Relaxed structures from a DFT study of Ni(CH2CHCH2)Cp adsorbed on Ni/Si-terminated NiSi(111) precovered with 3.5 CH3 per nm²

They can include metastable forms and reference structures, such as a clean host or a free molecule. Learned potentials proposed many of the starting structures, and made any amorphous part.

A slab (C12H22Ni43Si48), relaxed in rev-vdW-DF2 with the first 51 atoms held:
125
Lattice="12.2077 0 0 -3.6401 9.4845 0 0 0 30" pbc="T T F"
Si 10.925 0.632 6
Si 5.643 3.794 6
Si 0.36 6.955 6
Ni 10.224 2.833 6.214
Ni 4.942 5.995 6.214
Ni -0.341 9.156 6.214
Si 5.426 0.475 6.349
Si 0.144 3.637 6.349
Si 7.069 6.798 6.349
Si 1.746 1.488 6.425
Si 8.671 4.65 6.425
Si 3.389 7.811 6.425
Ni 3.874 2.291 6.56
Ni -1.409 5.453 6.56
Ni 5.516 8.614 6.56
Si 8.455 1.331 6.774
Si 3.172 4.492 6.774
Si -2.11 7.654 6.774
Ni 6.365 2.25 7.511
Ni 1.083 5.412 7.511
Ni 8.008 8.573 7.511
Ni -0.119 1.743 7.78
Ni 6.806 4.905 7.78
Ni 1.523 8.066 7.78
Si 9.998 2.662 8.517
Si 4.716 5.824 8.517
Si -0.567 8.985 8.517
Ni 2.372 1.702 8.731
Ni 9.297 4.863 8.731
Ni 4.015 8.025 8.731
Si 6.102 0.357 8.942
Si 4.499 2.505 8.866
Si 0.82 3.518 8.942
Si -0.783 5.667 8.866
Si 7.745 6.68 8.942
Si 6.142 8.828 8.866
Ni 8.229 1.16 9.077
Ni 2.947 4.321 9.077
Ni -2.336 7.483 9.077
Si 0.603 0.2 9.291
Si 7.528 3.361 9.291
Si 2.246 6.522 9.291
Ni 10.721 1.119 10.028
Ni 5.438 4.28 10.028
Ni 0.156 7.441 10.028
Ni 4.236 0.612 10.296
Ni -1.046 3.773 10.296
Ni 5.879 6.934 10.296
Si 2.147 1.531 11.033
Si 9.072 4.692 11.033
Si 3.789 7.854 11.033
Ni 6.712 0.572 11.243
Ni 8.354 6.892 11.248
Ni 1.413 3.733 11.279
Si 8.862 1.36 11.423
Si 3.571 4.512 11.43
Si -0.135 5.553 11.442
Si -1.705 7.681 11.448
Si 5.163 2.386 11.466
Si 6.811 8.705 11.471
Ni -3.252 9.481 11.547
Ni 7.311 3.177 11.576
Ni 2.027 6.334 11.575
Si -0.332 2.21 11.771
Si 6.609 5.384 11.763
Si 1.332 8.548 11.753
Ni 9.752 3.152 12.615
Ni 4.497 6.302 12.595
Ni -0.822 9.415 12.719
Ni 3.266 2.605 12.842
Ni -2.003 5.812 12.847
Ni 4.919 8.931 12.831
Si 6.521 0.273 13.635
Ni 0.471 5.64 13.628
Si 8.159 6.591 13.637
Ni 5.741 2.511 13.66
Si 1.211 3.403 13.661
Ni 7.395 8.846 13.679
Si 0.893 0.258 13.847
Ni -0.587 1.913 13.945
Si 7.85 3.246 13.94
Ni 6.412 5.014 13.926
Si 2.579 6.342 13.939
Ni 1.178 8.145 13.903
Si 9.467 1.193 13.991
Si 4.225 4.362 13.993
Si -1.005 7.431 14.197
Si 4.169 0.956 14.314
Si -1.177 4.185 14.312
Si 5.798 7.289 14.302
C -1.531 7.559 16.035
C 3.844 1.147 16.176
C 10.601 4.136 16.167
H -2.575 7.25 16.192
C 5.379 7.35 16.155
H 2.767 1.271 16.369
H 10.227 3.138 16.444
H 9.824 4.876 16.407
H 4.525 6.697 16.389
H 5.131 8.384 16.445
H -1.423 8.579 16.424
H 4.369 2.048 16.528
H -0.872 6.899 16.621
H 4.209 0.282 16.748
H 6.246 7.011 16.742
H -0.71 4.354 16.767
H -0.306 1.68 17.685
H 7.3 8.685 18.15
C 0.195 0.9 18.253
C 8.249 9.073 18.513
C 1.425 1.013 18.937
H 2.06 1.894 18.983
C -2.983 8.33 19.264
H 9.144 7.291 19.57
C -1.924 9.223 19.564
H -1.032 8.994 20.142
Ni -0.037 0.472 20.379
H 9.515 0.43 20.812
C 10.449 0.334 21.37
H 10.878 2.495 21.371
C 11.203 1.499 21.682
H 6.887 8.93 22.004
C 0.308 1.259 22.174
H 1.014 2.088 22.257
H 0.493 0.419 22.851

A slab (C4H12Ni42Si48), relaxed in rev-vdW-DF2 with the first 51 atoms held:
106
Lattice="12.2077 0 0 -3.6401 9.4845 0 0 0 27.5" pbc="T T F"
Si 10.925 0.632 6
Si 5.643 3.794 6
Si 0.36 6.955 6
Ni 10.224 2.833 6.214
Ni 4.942 5.995 6.214
Ni -0.341 9.156 6.214
Si 5.426 0.475 6.349
Si 0.144 3.637 6.349
Si 7.069 6.798 6.349
Si 1.746 1.488 6.425
Si 8.671 4.65 6.425
Si 3.389 7.811 6.425
Ni 3.874 2.291 6.56
Ni -1.409 5.453 6.56
Ni 5.516 8.614 6.56
Si 8.455 1.331 6.774
Si 3.172 4.492 6.774
Si -2.11 7.654 6.774
Ni 6.365 2.25 7.511
Ni 1.083 5.412 7.511
Ni 8.008 8.573 7.511
Ni -0.119 1.743 7.78
Ni 6.806 4.905 7.78
Ni 1.523 8.066 7.78
Si 9.998 2.662 8.517
Si 4.716 5.824 8.517
Si -0.567 8.985 8.517
Ni 2.372 1.702 8.731
Ni 9.297 4.863 8.731
Ni 4.015 8.025 8.731
Si 6.102 0.357 8.942
Si 4.499 2.505 8.866
Si 0.82 3.518 8.942
Si -0.783 5.667 8.866
Si 7.745 6.68 8.942
Si 6.142 8.828 8.866
Ni 8.229 1.16 9.077
Ni 2.947 4.321 9.077
Ni -2.336 7.483 9.077
Si 0.603 0.2 9.291
Si 7.528 3.361 9.291
Si 2.246 6.522 9.291
Ni 10.721 1.119 10.028
Ni 5.438 4.28 10.028
Ni 0.156 7.441 10.028
Ni 4.236 0.612 10.296
Ni -1.046 3.773 10.296
Ni 5.879 6.934 10.296
Si 2.147 1.531 11.033
Si 9.072 4.692 11.033
Si 3.789 7.854 11.033
Ni 6.737 0.564 11.191
Ni 1.422 3.74 11.25
Ni 8.342 6.89 11.262
Si 8.87 1.369 11.436
Si 3.581 4.514 11.428
Si -0.132 5.554 11.446
Si -1.713 7.667 11.434
Si 6.798 8.711 11.442
Si 5.173 2.368 11.513
Ni 7.312 3.16 11.542
Ni -3.258 9.474 11.525
Ni 2.034 6.339 11.575
Si -0.311 2.214 11.752
Si 6.59 5.372 11.774
Si 1.343 8.56 11.771
Ni 4.473 6.325 12.615
Ni -0.819 9.421 12.647
Ni 9.709 3.119 12.723
Ni 4.941 8.977 12.834
Ni 3.268 2.601 12.866
Ni -2.011 5.815 12.856
Si 6.573 0.32 13.58
Si 1.207 3.441 13.629
Ni 0.464 5.684 13.624
Si 8.142 6.592 13.642
Ni 7.421 8.854 13.629
Ni 5.737 2.557 13.744
Si 0.909 0.284 13.801
Si 7.798 3.479 13.838
Ni -0.565 1.925 13.911
Ni 1.176 8.198 13.939
Si 4.165 4.393 13.999
Ni 6.322 5.114 13.95
Si 2.562 6.393 13.961
Si 9.514 1.116 14.198
Si -1.008 7.47 14.175
Si 4.24 0.908 14.266
Si -1.153 4.194 14.322
Si 5.775 7.377 14.31
C 8.944 1.236 16.03
C -1.5 7.701 16.016
H 7.998 0.702 16.197
C -1.438 4.242 16.201
C 5.372 7.33 16.169
H -2.537 7.397 16.22
H 8.804 2.277 16.347
H -1.371 8.755 16.306
H 9.776 4.654 16.44
H 4.413 7.832 16.371
H 5.297 6.289 16.517
H 10.852 3.238 16.639
H -0.818 7.098 16.635
H 9.724 0.783 16.663
H -0.671 4.878 16.666
H 6.165 7.832 16.742
